At the r2SCAN+rVV10 level, C18H33N3O5 (space group P1) shows an average QTAIM charge of C of 0.33 e, an average QTAIM charge of H of 0.07 e, an average QTAIM charge of O of -1.05 e and an average QTAIM charge of N of -0.96 e.
At the r2SCAN meta-GGA level, TiAu2 intermetallic (space group I4/mmm) shows an average QTAIM charge of Ti of 1.56 e and an average QTAIM charge of Au of -0.78 e.
According to r2SCAN meta-GGA, Ti3Nb3Au (space group P-1) has an average QTAIM charge of Ti of 0.91 e, an average QTAIM charge of Nb of -0.29 e and an average QTAIM charge of Au of -1.87 e.
At the r2SCAN meta-GGA level, Cu2AuZn2 intermetallic (space group P4/mbm) shows an average QTAIM charge of Cu of -0.12 e, an average QTAIM charge of Au of -0.45 e and an average QTAIM charge of Zn of 0.35 e.
According to r2SCAN meta-GGA, KSrB5O9 (space group P21/c) has an average QTAIM charge of K of 0.87 e, an average QTAIM charge of Sr of 1.70 e, an average QTAIM charge of B of 2.43 e and an average QTAIM charge of O of -1.63 e.
At the r2SCAN meta-GGA level, C6CoK2N6Na (space group P2_1/c) shows an average QTAIM charge of K of 0.90 e, an average QTAIM charge of Na of 0.90 e, an average QTAIM charge of Co of 1.01 e, an average QTAIM charge of C of 0.86 e and an average QTAIM charge of N of -1.48 e.
At the r2SCAN+rVV10 level, C14H8S2 (space group P2_1/c) shows an average QTAIM charge of C of -0.07 e, an average QTAIM charge of H of 0.06 e and an average QTAIM charge of S of 0.27 e.
At the r2SCAN+rVV10 level, RbLiRuCl6 (space group P312) shows an average QTAIM charge of Rb of 0.89 e, an average QTAIM charge of Li of 0.91 e, an average QTAIM charge of Ru of 1.45 e and an average QTAIM charge of Cl of -0.54 e.
According to r2SCAN meta-GGA, the calcium silver silicide Ca4Ag5Si3 (space group Cm) has an average QTAIM charge of Ca of 1.39 e, an average QTAIM charge of Ag of -0.70 e and an average QTAIM charge of Si of -0.69 e.
According to r2SCAN meta-GGA, CuPSe (space group Pnma) has an average QTAIM charge of Cu of 0.39 e, an average QTAIM charge of P of 0.07 e and an average QTAIM charge of Se of -0.47 e.
According to r2SCAN meta-GGA, Am2CCl2N2 (space group C2/m) has an average QTAIM charge of Am of 1.58 e, an average QTAIM charge of C of 1.71 e, an average QTAIM charge of N of -1.63 e and an average QTAIM charge of Cl of -0.80 e.
At the r2SCAN meta-GGA level, simple cubic As shows an average QTAIM charge of As of 0.00 e.
According to r2SCAN+rVV10, BaSr2Po3 (space group P-3m1) has an average QTAIM charge of Ba of 1.37 e, an average QTAIM charge of Sr of 1.47 e and an average QTAIM charge of Po of -1.43 e.
At the r2SCAN meta-GGA level, Pt2Sb (space group Aea2) shows an average QTAIM charge of Pt of -0.47 e and an average QTAIM charge of Sb of 0.93 e.
At the r2SCAN meta-GGA level, orthorhombic As2O5 shows an average QTAIM charge of As of 2.93 e and an average QTAIM charge of O of -1.17 e.
According to r2SCAN+rVV10, Ca2YbAsCl3 (space group P4/mmm) has an average QTAIM charge of Ca of 1.50 e, an average QTAIM charge of Yb of 1.52 e, an average QTAIM charge of As of -1.97 e and an average QTAIM charge of Cl of -0.85 e.
At the r2SCAN+rVV10 level, C4H6CdClN2O4P (space group P-1) shows an average QTAIM charge of Cd of 1.32 e, an average QTAIM charge of C of 0.42 e, an average QTAIM charge of P of 3.70 e, an average QTAIM charge of O of -1.44 e, an average QTAIM charge of N of -1.30 e and an average QTAIM charge of H of 0.39 e.
According to r2SCAN meta-GGA, ZrRuRhGa intermetallic (space group F-43m) has an average QTAIM charge of Zr of 1.65 e, an average QTAIM charge of Ru of -0.91 e, an average QTAIM charge of Rh of -1.01 e and an average QTAIM charge of Ga of 0.27 e.
At the r2SCAN+rVV10 level, ordered Sr2.5Ca2.5Bi3 (space group Amm2) shows an average QTAIM charge of Sr of 1.25 e, an average QTAIM charge of Ca of 1.35 e and an average QTAIM charge of Bi of -2.07 e.
At the r2SCAN meta-GGA level, Ca2YPt4Ga3 (space group P-4m2) shows an average QTAIM charge of Ca of 1.45 e, an average QTAIM charge of Y of 1.64 e, an average QTAIM charge of Pt of -1.34 e and an average QTAIM charge of Ga of 0.27 e.
At the r2SCAN meta-GGA level, HfTiBiP (space group P-3m1) shows an average QTAIM charge of Hf of 1.58 e, an average QTAIM charge of Ti of 1.38 e, an average QTAIM charge of Bi of -1.06 e and an average QTAIM charge of P of -1.91 e.
According to r2SCAN+U, the actinium titanium vanadium oxide Ac2TiVO6 (space group P2_1/c) has an average QTAIM charge of Ac of 2.26 e, an average QTAIM charge of Ti of 2.30 e, an average QTAIM charge of V of 1.61 e and an average QTAIM charge of O of -1.40 e.
According to r2SCAN meta-GGA, Hf2Co5AlB2 (space group P4/mbm) has an average QTAIM charge of Hf of 1.66 e, an average QTAIM charge of Co of -0.75 e, an average QTAIM charge of Al of 1.66 e and an average QTAIM charge of B of -0.63 e.
According to r2SCAN meta-GGA, Mg2TiZn6 intermetallic (space group P6/mmm) has an average QTAIM charge of Mg of 1.57 e, an average QTAIM charge of Ti of 1.17 e and an average QTAIM charge of Zn of -0.72 e.
At the r2SCAN meta-GGA level, the yttrium tantalum selenide YTa3Se6 (space group P6_322) shows an average QTAIM charge of Y of 1.92 e, an average QTAIM charge of Ta of 1.43 e and an average QTAIM charge of Se of -1.04 e.
At the r2SCAN meta-GGA level, Sr8Pd5Pt intermetallic (space group I-4) shows an average QTAIM charge of Sr of 1.28 e, an average QTAIM charge of Pd of -1.67 e and an average QTAIM charge of Pt of -1.88 e.
According to r2SCAN meta-GGA, the thallium titanium oxide Tl2Ti2O5 (space group C2/m) has an average QTAIM charge of Tl of 0.75 e, an average QTAIM charge of Ti of 2.27 e and an average QTAIM charge of O of -1.21 e.
At the r2SCAN+rVV10 level, C16H10N4O5 (space group C2/c) shows an average QTAIM charge of C of 0.40 e, an average QTAIM charge of H of 0.30 e, an average QTAIM charge of O of -1.23 e and an average QTAIM charge of N of -0.83 e.
At the r2SCAN meta-GGA level, MnPtZn (space group P-62m) shows an average QTAIM charge of Mn of 0.86 e, an average QTAIM charge of Pt of -1.18 e and an average QTAIM charge of Zn of 0.32 e.
At the r2SCAN meta-GGA level, Ba2Rh2In3 intermetallic (space group C2/m) shows an average QTAIM charge of Ba of 1.14 e, an average QTAIM charge of Rh of -1.05 e and an average QTAIM charge of In of -0.06 e.
According to r2SCAN meta-GGA, the holmium zirconium nickel arsenide Ho5Zr3Ni16As12 (space group P-62m) has an average QTAIM charge of Ho of 1.66 e, an average QTAIM charge of Zr of 1.64 e, an average QTAIM charge of Ni of -0.17 e and an average QTAIM charge of As of -0.87 e.
At the r2SCAN meta-GGA level, CrRh12Zn3 intermetallic (space group P4/mmm) shows an average QTAIM charge of Cr of 1.05 e, an average QTAIM charge of Rh of -0.22 e and an average QTAIM charge of Zn of 0.54 e.